Simulation summary

A Fe dopant on a Ni site (4-fold site) in MnNi₃Y₂Ge₄ (space group #21) (1 in 9) was studied in r²SCAN+rVV10 (remark: not the ground state), where its density of electronic states g(E) within roughly 0.4 eV on either side of the Fermi level equals 0.470 states/eV per atom, its spin polarisation in the vicinity of the Fermi level equals -7.50 %, its net μ_spin per cell equals 13.49 μ_B and its maximum local spin moment equals 3.692 μ_B.

Within PBEsol, Ta5TiFe2 (space group P-4m2) is found to have a density of electronic states g(E) within roughly 0.4 eV on either side of the Fermi level of 0.877 states/eV per atom.

Sn substituting for Al (14-fold site) in Ti2Co4Al3 (space group P-3m1) (1 in 12) was studied in HSE06, where its density of electronic states g(E) within roughly 0.4 eV on either side of the Fermi level equals 0.220 states/eV per atom, its spin polarisation in the vicinity of the Fermi level equals 68.44 %, its net μ_spin per cell equals 21 μ_B and its maximum local spin moment equals 1.744 μ_B.

Zr₂Hf₃InN₄ (space group #8) was studied in PBEsol, where its density of electronic states g(E) within roughly 0.4 eV on either side of the Fermi level equals 0.491 states/eV per atom and its enthalpy of mixing ΔH_mix from the C2/m end members InHf₅N₄ and InZr₅N₄ equals -6.990 meV atom⁻¹.

Within MS1, a neutral Mo vacancy in Ta2WMo (space group F-43m) (32-atom cell) is found to have a density of electronic states g(E) within roughly 0.4 eV on either side of the Fermi level of 0.777 states/eV per atom.

Within HSEsol, PtNbGe (space group #62) is found to have a density of electronic states g(E) within roughly 0.4 eV on either side of the Fermi level of 0.425 states/eV per atom.

A Lu dopant on an Y site in Mo₂Y₂O₇ (space group #227) (1 in 8) was studied in r2SCAN, where its density of electronic states g(E) within roughly 0.4 eV on either side of the Fermi level equals 0.225 states/eV per atom, its spin polarisation in the vicinity of the Fermi level equals 99.97 %, its net μ_spin per cell equals 16 μ_B and its maximum local spin moment equals 1.172 μ_B.

A N dopant on a C site (site 3 of 4) in Nb₃Ti₃Hf₂C₄ (space group #156) (1 in 16) was studied in PBEsol, where its density of electronic states g(E) within roughly 0.4 eV on either side of the Fermi level equals 0.678 states/eV per atom.